According to rev-vdW-DF2, adsorbed Si3H8 on Si-terminated NiSi2(111) carrying 8.7 pre-adsorbed Cl per nm² (slab area 1.15 × 10⁻¹⁴ cm² per cell) (remark: the surface itself rearranges) has a maximum Si–H bond distance in the adsorbate of 1.50 Å and a r(Si–Si) within the adsorbate of 2.35 Å. At the PBE0-D3(BJ) on r2SCAN+rVV10 geometries level, the reaction Si-Si + CH3OH → Si-OCH3 + H-Si of one molecule with one Si-Si bond in a-Si:H with C_H = 10 at.% (simulation cell: H12Si108) (at one representative 2.38 Å bond, attacked Si coordinated to 4 Si, leaving Si coordinated to 4 Si at 96°, 110° and 131° to that bond) (remark: not checked against measurements; a learned potential made the glass; some cells of the glass have a lower form) shows an energy of the unreacted molecule adjacent to the bond vs. the isolated molecule and guest-free glass of -0.17 eV. According to r2SCAN+rVV10, the reaction O(surface) + 1/2 S2(g) → S(surface) + 1/2 O2(g) on initially bare rutile SnO2(110), after replacing 0.8 O per nm² by S (1.29 nm² cell) (remark: not checked against measurements; sensitive to the slab's thickness) has an average reaction energy from zero to this coverage of 0.97 eV. At the r2SCAN+rVV10 level, a Ti atom (bonded to 4 O) of intact adsorbed Ti(OiPr)4 on adsorbate-free Ru(0001) (surface concentration Γ = 0.63 nm⁻²) shows a d_min(Ti–O) of 1.81 Å, a longest Ti-O bond distance of 1.88 Å and a perpendicular height above the outermost heavy atom of the adsorbate-free substrate of 2.5 Å. According to r2SCAN+rVV10, diffusion of the pair of substitutional S and a vacancy on Si sites along the coincidence interface of tetragonal MoSi2(110) with two sheets of graphene (supercell with 4:13 surface unit cells, rotation angle 13.9°, in-plane strains in graphene of 2.1% and 1.8%) (remark: the same calculation in r2SCAN missed its lab check; an idealized interface) has an activation energy for migration along [-111] of 1.03 eV, an activation energy for in-plane migration normal to [-111] of 1.03 eV and an excess migration barrier over bulk for the easiest direction of -0.15 eV. At the r2SCAN+rVV10 level, H-passivated Ge(111), one H per top Ge, with 1.6 nm⁻² O added by adsorption (periodic surface cell, 1.25 nm² in area) shows a total number of ruptured back bonds in the cell of 0. According to rev-vdW-DF2//r2SCAN+rVV10, the reaction YCl3* + en(g) → YCl3(en)* (en = ethylenediamine) at a top Y atom (originally bonded to 5 O) on bare bixbyite Y2O3(111) (1.94 nm² cell) (remark: not checked against measurements; a state may be metastable) has a reaction energy for uptake of the ligand of -0.82 eV. According to HSE06, a carbon substitutional on oxygen complexed with a niobium substitutional on zirconium (CO–NbZr) in monoclinic ZrO2 (charge -2, spin 1/2, on the O site with 4 Zr at a mean 2.21 Å, about C1 symmetry, nucleus: Zr with 6 O at 2.08 to 2.30 Å and 1 C at 2.15 Å, 3.3 Å from the atom with the most spin) (remark: not checked against measurements; the sign means little, as η is near 1) has a C_Q(⁹¹Zr) of -21.4 MHz and a η_Q of 0.95. At the r2SCAN+rVV10 level, a single Ni adatom on Co(0001) with both in-plane lattice constants reduced by 1.5% (remark: not checked against measurements) shows a lowest-barrier direction's hop activation energy of 0.047 eV. According to r2SCAN, an In-vacancy defect near the interface of pseudomorphically strained In0.5Ga0.5As on InP(001) (8.1-Å depth into In0.5Ga0.5As relative to interface 1, bonded to 4 As atoms) (remark: one site in one model; the defect moves or rebonds away from this site; not converged with the cell's size; the same calculation in HSE06 missed its lab check) has a disproportionation energy U_eff for 2 D^q → D^(q+1) + D^(q−1), q = +2 of -0.40 eV, a disproportionation energy U_eff for 2 D^q → D^(q+1) + D^(q−1), q = +1 of 0.90 eV and a disproportionation energy U_eff for 2 D^q → D^(q+1) + D^(q−1), q = 0 of -0.56 eV. At the optB86b-vdW on r2SCAN geometries level, V impurity in NbC (Fm-3m, No. 225) (chemical potentials bounded by the elemental phases or spontaneous vacancy formation, competing compounds not considered) (remark: the same calculation in r2SCAN missed its lab check; this route is in doubt) shows an activation energy for Nb-vacancy-mediated diffusion at equilibrium under Nb-rich conditions, referenced to the most stable site of 8.11 eV and an equilibrium activation energy Q for diffusion via Nb vacancies in the C-rich limit, measured from its lowest-energy site of 7.98 eV. According to optB88-vdW//rev-vdW-DF2, CHCHC surface species on a Mo5Si3(110) slab with silicon termination (remark: the same calculation in rev-vdW-DF2 missed its lab check) has a formation energy w.r.t. CH4(g) + H2(g) of 3.65 eV. According to r2SCAN, an O atom (bonded to 4 Zn; 3.33 Å from the defect) at an O vacancy with one H 3.9 Å away (charge -1; as H on metal; the missing O was bonded to 4 Zn; the metals nearest to the vacant site are Zn at 1.6 Å, Zn at 1.8 Å, Zn at 1.9 Å, Zn at 2.1 Å and Zn at 2.9 Å) in amorphous Ga-Zn oxide (Ga:Zn = 1:2) (remark: such values missed their lab check; a learned potential made the glass; it may ionize in a larger cell; metals trap two of the electrons, and in HSE06 such forms are almost never as stable as charge +1) has an electric quadrupole coupling constant C_Q of the O-17 nucleus of 1.79 MHz and an asymmetry parameter η of the electric field gradient tensor of 0.20. According to r2SCAN+rVV10, a C atom (in C6H18N3Ti; bonded to 3 H and N; one of 6 alike) of the adsorbed product of the step Si-H* + Ti(NMe2)4 → Si-Ti(NMe2)3* + HNMe2 on Si0.5Ge0.5(100)(2×1) surface with one hydrogen atom bonded to each end of every dimer (surface concentration Γ = 0.82 nm⁻²) (remark: one random arrangement of the alloy; the product may have lower forms) has a C–H bond length of 1.10 Å, a C–N bond length of 1.44 Å and a perpendicular height above the outermost heavy atom of the adsorbate-free substrate of 2.0 Å. At the r2SCAN level, oxygen vacancy near the interface of germanium (001) with SiO2 (layer: amorphous SiO2, distance from interface 2: 4.0 Å, bonded atoms: 2 Si) (remark: one site in one model; shallow levels aren't counted) shows a most stable charge state over the full Ge bandgap of 0.00 e. According to r2SCAN, a Zn atom (bonded to 4 O; to 3 O without the defect; 3.05 Å from the defect) at an O vacancy holding one H (charge +1; as H on metal; the missing O was bonded to 1 In and 3 Zn; nearest metals Zn at 2.1 Å, Zn at 2.2 Å, Zn at 2.4 Å, In at 2.4 Å and Zn at 3.1 Å) in amorphous In-Zn mixed oxide with a molar In-to-Zn ratio of 1:5 (remark: not checked against measurements; a learned potential made the glass; without the cell's charged background, about 0.2 eV higher per unit of positive charge; with the core hole its sign may differ) has a Zn 1s BE shift (initial state only) vs. mean Zn BE of the defect-free film of 0.57 eV and an initial-state Zn 1s core-level shift (CLS) from the same atom's binding energy in the pristine structure of -0.07 eV. According to HSE06 on r2SCAN geometries, an O atom (bonded to 1 In and 3 Zn; 3.07 Å from the defect) at an O vacancy (charge +2; the missing O was bonded to 1 In and 2 Zn; nearest metals Zn at 2.0 Å, Zn at 2.1 Å, In at 2.3 Å, Zn at 3.2 Å and In at 3.6 Å) in amorphous In-Zn mixed oxide with a molar In-to-Zn ratio of 5:1 (remark: such values missed their lab check; a learned potential made the glass) has an electric quadrupole coupling constant C_Q of the O-17 nucleus of -3.34 MHz. At the binary-encounter-Bethe (BEB) theory on Hartree-Fock orbitals with an ωB97M-V threshold level, gaseous Se(NMe2)2 (name: bis(dimethylamido)selenium) (remark: not checked against measurements) shows a σ_ion (total, electron impact, 10 eV) of 0.589 Å². According to G0W0@ωB97X-D3(BJ)//ωB97X-D3(BJ), gaseous GaHEt2 (name: diethylhydridogallium) (remark: not checked against measurements) has a binding energy of occupied level 8, counted from the highest, with levels of like energy grouped of 20.0 eV, a binding energy of occupied level 9, counted from the highest, with levels of like energy grouped of 23.8 eV and a binding energy of occupied level 10, counted from the highest, with levels of like energy grouped of 25.5 eV. According to r2SCAN+rVV10, the reaction NH2* + H2S → SH* + NH3 (surface group's replacement) on amorphous Si2N2O with 1.7 NH2, 3.4 OH and 3.4 NH per nm² (simulation box cross-sectional area: 1.18 nm2) (remark: not checked against measurements; a higher saddle may lie on the way; its edge-sharing tetrahedra may be unusually reactive; one patch of a glass that a learned potential made) has an activation energy from the adsorbed state of 0.47 eV and a TS energy relative to isolated reactants of 0.05 eV. At the PBE0-D3(BJ)/SMD//B3LYP-D4 level, Sc–N bond breaking in Sc(OH)F(H2O)-NHSc(OH)2(H2O) (ScN model cluster) by H2O2(aq) with its O–O bond retained (microsolvated by 3 extra waters, 1 mol/L etchant, metal binds the entering ligand first) (remark: this method missed its lab check; includes the metal's uptake of water; the metal may hold too few waters; forms with a further bridge, which can be much lower, were left out) shows a Gibbs energy change ΔG for forming the prereaction complex from the separated reactants at 25 °C of -61.4 kJ mol⁻¹, a Gibbs free energy difference ΔG at 25 °C of transition state 1 (Sc-O formation accompanied by H transfer) with respect to the sum of the isolated reactants of -27.9 kJ mol⁻¹, a ΔG(separated reactants → intermediate) at 25 °C, with the bond still intact and a new ligand other than water on the metal of -75.1 kJ mol⁻¹, a free energy of the second transition state (Sc–N bond breaking and hydrogen transfer) with respect to the isolated reactants at 25 °C of -33.3 kJ mol⁻¹ and a product-complex free energy at 25 °C, referenced to the free reactants of -133.4 kJ mol⁻¹. According to r2SCAN+rVV10 on r2SCAN geometries, an added Ni atom in a-SrTiO3 (q = +2, E_F = E_g/2 above the VBM, average of the lowest-energy sites of all cells) (remark: not checked against measurements; a learned potential made the glass) has an E_sol (ref. bulk Ni) of 0.06 eV and a solution energy relative to an isolated Ni atom of -4.79 eV. According to r2SCAN+rVV10, (Li, Hf) co-doped layered hexagonal GaN with 4.17% Li and 8.33% Hf on the cation sites, layers held flat (fully relaxed, single Ga42Hf4Li2N48 SQS) (remark: not checked against measurements) has a relative energy with respect to the wurtzite phase of 367.3 meV per formula unit. According to G0W0@ωB97X-D3(BJ)//ωB97X-D3(BJ), gaseous Hf(NMe2)3 (name: tris(dimethylamido)hafnium) (remark: not checked against measurements) has a binding energy of occupied level 1, counted from the highest, with levels of like energy grouped of 5.5 eV, a binding energy of occupied level 2, counted from the highest, with levels of like energy grouped of 8.1 eV, a binding energy of occupied level 3, counted from the highest, with levels of like energy grouped of 8.4 eV, a binding energy of occupied level 4, counted from the highest, with levels of like energy grouped of 11.0 eV, a binding energy of occupied level 5, counted from the highest, with levels of like energy grouped of 11.3 eV and a binding energy of occupied level 6, counted from the highest, with levels of like energy grouped of 13.0 eV.